r2SCAN+rVV10 predicts that full-Heusler GeRu$_{2}$V(3 3 1) surface has a surface energy of 2.44 J/m2.
r2SCAN+rVV10 gives the (2 1 1) facet of cubic Tc$_{3}$As$_{7}$ (technetium arsenide) (Im-3m, no. 229) a surface energy of 1.04 J/m2.
r2SCAN gives rhombohedral GaO$_{6}$PbSrTa(01-12) surface (R3, no. 146) a surface energy of 1.08 J/m2.
r2SCAN gives the (010) surface of Na2CaGeO4 (Pmn21) a surface energy of 0.47 J/m2.
r2SCAN gives tetragonal Be$_{20}$PoS$_{19}$(1 1 1) surface (I-4, no. 82) a surface energy of 0.90 J/m2.
r2SCAN predicts that the (1 1 0) facet of cubic Hf$_{4}$Pt$_{4}$InSb$_{3}$ (hafnium platinum indium antimonide) (P-43m, no. 215) has a surface energy of 1.14 J/m2.
r2SCAN predicts that the (0 0 1) facet of tetragonal Ta$_{5}$Cr$_{2}$C$_{5}$ (tantalum chromium carbide) (I4/mmm, no. 139) has a surface energy of 1.72 J/m2.
r2SCAN gives the (1 0 1) facet of orthorhombic LaOs$_{2}$B$_{2}$ (lanthanum osmium boride) (Fddd, no. 70) a surface energy of 1.97 J/m2.
r2SCAN gives the (10-17) surface of La2Ni2Se (R-3m) a surface energy of 0.98 J/m2.
r2SCAN predicts that the (20-21) surface of Na2Ag3MgTe4 (P-3m1) has a surface energy of 0.33 J/m2.
r2SCAN predicts that monoclinic OSb$_{3}$Y$_{4}$(2 0 1) surface (C2/m, no. 12) (remark: perhaps lowered by a distortion) has a surface energy of 0.35 J/m2.
r2SCAN predicts that the (11-22) facet of hexagonal CsTi$_{2}$TaS$_{6}$ (cesium titanium tantalum sulfide) (P6$_{3}$/mcm, no. 193) has a surface energy of 0.36 J/m2.
r2SCAN predicts that the (001) surface of Nb2AuN (Cmcm) has a surface energy of 1.85 J/m2.
r2SCAN gives cadmium metagermanate ilmenite(11-23) surface a surface energy of 0.94 J/m2.
r2SCAN gives the (1 0 4) facet of tetragonal CaPd$_{2}$As$_{2}$ (calcium palladium arsenide) (I4/mmm, no. 139) a surface energy of 0.68 J/m2.
r2SCAN+rVV10 gives orthorhombic ordered AlSb$_{0.75}$As$_{0.25}$(1 1 0) surface (Pmn2$_{1}$, no. 31) a surface energy of 0.72 J/m2.
r2SCAN gives the (2 0 -1) facet of monoclinic Pt$_{2}$Sc$_{2}$O$_{7}$ (platinum scandium oxide) (C2/c, no. 15) (remark: may be polar) a surface energy of 1.45 J/m2.
r2SCAN gives orthorhombic intermetallic Fe$_{3}$Co$_{5}$(1 1 1) surface (Cmmm, no. 65) a surface energy of 2.77 J/m2.
r2SCAN+rVV10 gives the (10-11) facet of trigonal YAl$_{3}$Te$_{6}$ (yttrium aluminum telluride) (P-31c, no. 163) a surface energy of 0.44 J/m2.
r2SCAN predicts that the (20-1) surface of CsSr3Cu11AuO16 (C2/m) (remark: may be polar) has a surface energy of 0.54 J/m2.
r2SCAN+rVV10 predicts that orthorhombic intermetallic Rb$_{2}$Co$_{3}$Ga$_{13}$(0 1 1) surface (Amm2, no. 38) has a surface energy of 0.84 J/m2.
r2SCAN+U predicts that orthorhombic lanthanum orthoferrite(1 2 1) surface (Pnma, no. 62) (remark: perhaps lowered by a distortion) has a surface energy of 1.15 J/m2.
r2SCAN predicts that the (1 1 0) facet of cubic Ti$_{3}$Co$_{4}$Be$_{7}$Si (titanium cobalt beryllium silicide) (Fm-3m, no. 225) (spin-unpolarized) has a surface energy of 2.65 J/m2.
r2SCAN predicts that hexagonal intermetallic Mg$_{3}$Pt(10-10) surface (P6$_{3}$/mmc, no. 194) has a surface energy of 1.00 J/m2.
r2SCAN+rVV10 predicts that tetragonal GeO$_{6}$Sn$_{2}$(1 0 0) surface (P4$_{2}$/mnm, no. 136) has a surface energy of 1.56 J/m2.
r2SCAN predicts that the (113) surface of PaPt5Si (P4/mmm) has a surface energy of 1.39 J/m2.
r2SCAN+rVV10 gives the (10-10) facet of trigonal InAlS$_{3}$ (indium aluminum sulfide) (P31c, no. 159) (remark: perhaps lowered by a distortion) a surface energy of 0.71 J/m2.
r2SCAN+rVV10 gives the (11-1) surface of La2Zn3Cl12 (C2/c) a surface energy of 0.27 J/m2.
r2SCAN gives cubic intermetallic LuSc$_{2}$WRu$_{4}$(1 1 1) surface (Fd-3m, no. 227) a surface energy of 2.32 J/m2.
r2SCAN gives monoclinic As$_{10}$Cs$_{2}$Na$_{2}$P$_{2}$PbSi$_{11}$(0 0 1) surface (Pm, no. 6) a surface energy of 0.25 J/m2.
r2SCAN predicts that the (211) surface of RbTaO3 (Pm-3m) (another cut) (remark: may be polar) has a surface energy of 2.06 J/m2.
r2SCAN predicts that monoclinic AgBa$_{3}$FO$_{6}$W(0 1 1) surface (P2$_{1}$, no. 4) has a surface energy of 0.62 J/m2.